Computed values

r2SCAN meta-GGA gives Ni3AuSb8 [R-3, No. 148] a calculated band gap of 0.0 eV.
r2SCAN meta-GGA predicts that Ca8Rh3Au2 [Cmmm, No. 65] has a CIE 1976 lightness of 81, an a* coordinate in CIELAB color space of 0.00, a CIE 1976 b* coordinate of 8 and a chroma in the CIE L*a*b* colour space of 8.